Calculated properties

Formula & System & Method & O effective coordination number & Average bond distance of O to its bonded neighbors [Å] \\
\hline
polar orthorhombic (Pca21) ZrO2 with La on 3.12% of the cation sites, Sc on 3.12% of the cation sites and compensating vacancies on 1.56% of the O sites & stress-free, one quasi-random Zr30LaScO63 cell & r2SCAN+rVV10 & 3.4 & 2.146 \\